## La3YBi4 in Cmmm
r²SCAN+rVV10 results
states at the Fermi level per eV per atom of its element (La 5d): 0.099
states at the Fermi level per eV per atom of its element (La 4f): 0.025
states at the Fermi level per eV per atom of its element (Y 4d): 0.085
states at the Fermi level per eV per atom of its element (Bi 6s): 0.00
states at the Fermi level per eV per atom of its element (Bi 6p): 0.069

## Al2Fe3Ge in #194
DFT-r2SCAN results
remark: metallic, and in good metals electrons carry most of the heat
bulk over shear modulus: 1.90
longitudinal sound speed: 6.26 km/s
transverse sound speed: 3.48 km/s
mean sound speed: 3.88 km/s
Debye temperature: 490 K
minimum lattice thermal conductivity: 1.3 W/(m K)

## Ga2Mn3Ho3Si in #189
DFT-r2SCAN results
mean Bader charge (Ho): 1.45 e
mean Bader charge (Mn): 0.10 e
mean Bader charge (Ga): -1.57 e
mean Bader charge (Si): -1.52 e

## perovskite strontium tantalum oxynitride in #140
DFT-r2SCAN results
field gradient Vzz (Sr): 0.161 ×10²¹ V/m²
field gradient's asymmetry (Sr): 0.00
quadrupole coupling size (Sr): 1.18 MHz
highest NQR line (Sr): 0.197 MHz
field gradient Vzz (Ta): -38.3 ×10²¹ V/m²
field gradient's asymmetry (Ta): 0.00

## LaTaSn in P4/nmm
DFT-r2SCAN results
permittivity at 633 nm (ε1): 6.2
permittivity at 633 nm (ε2): 21

## CuCa2TeO6 in #14
DFT-r2SCAN results
sizes of spin moments (with spin-orbit coupling, Cu): 0.68 μB

## In3Rh2Ba in #63
DFT-r2SCAN results
mean Bader basin volume (Ba): 28.8 Å³
mean Bader basin volume (Rh): 22.4 Å³
mean Bader basin volume (In): 22.7 Å³

## KNa4SbO5 in C2/m, 121Sb Mössbauer spectrum
DFT-r2SCAN results
isomer shift against InSb (Sb): 6.73 mm/s
quadrupole coupling (Sb): -11.37 mm/s
field gradient Vzz (Sb): 25.9 ×10²¹ V/m²
field gradient's asymmetry (Sb): 0.08

## AuCu2Pd5 in #139
DFT-r2SCAN results
volume: 14.4 Å³ per atom

## Pb3Th5 in #193
DFT-r2SCAN results
shear modulus: 32.9 GPa
Young's modulus: 86.1 GPa
Poisson ratio: 0.31
density: 11.5 g/cm³
hydrostatic bulk modulus: 74.1 GPa
universal anisotropy index: 0.39

## Zn3AgBa2 in #8
DFT-r2SCAN results
bulk modulus: 32 GPa

## Au6Pd2Mn3 in #12
DFT-r2SCAN results
energy of formation: -0.25 eV per atom

## Ba4ZnNb3O12 in Im-3m
DFT-r2SCAN results
electrons per atom (filled shells, O 2p): 5.0
band centre from the Fermi level (filled shells, O 2p): -5.15 eV

## cubic perovskite UKO3
r²SCAN+U results
net moment: 0.00 μB per atom

## C6H16N6O6 in #14
r²SCAN+rVV10 shifted to the HSE06 gap results
refractive index at long wavelengths: 1.68
electronic permittivity: 2.84
refractive index at 589 nm: 1.72
birefringence at long wavelengths: 0.329
birefringence at 589 nm: 0.365
Abbe number: 26

## Ir2Rh3La2B4 in #69
DFT-r2SCAN results
permittivity at 633 nm (ε1): 4.4
permittivity at 633 nm (ε2): 19

## ULiAsN in #129
DFT-r2SCAN results
net moment: 0.25 μB per atom

## Gd3Y5O12 in P1
DFT-r2SCAN results
magnetisation: 0.27 T

## Bi2GaAu3 in #44
DFT-r2SCAN results
field gradient Vzz (Ga): -2.51 ×10²¹ V/m²
field gradient's asymmetry (Ga): 0.76
quadrupole coupling size (Ga): 10.4 MHz
highest NQR line (Ga): 5.66 MHz
field gradient Vzz (Bi): 14.2 ×10²¹ V/m²
field gradient's asymmetry (Bi): 0.09

## TlCu6O8I in Fm-3m
DFT-r2SCAN results
wavelength (dip in reflectance): 460 nm
reflectance (dip in reflectance): 25 %

## CuLaGeF in #129
DFT-r2SCAN results
bulk modulus: 98 GPa

## ScYLa2Se6 in #14
r²SCAN+rVV10 results
distance to the next valence band: 0.10 eV

## Pm3Nd5N8 in #166
DFT-HSE06 results
remark: 4f levels left out
theoretical least direct gap: 0.59 eV

## C20H12Cl4N2O2 in #2
r²SCAN+rVV10 results
elastic constant (C11): 16.7 GPa
elastic constant (C12): 5.8 GPa
elastic constant (C13): 14.9 GPa
elastic constant (C22): 26.0 GPa
elastic constant (C23): 6.7 GPa
elastic constant (C33): 46.9 GPa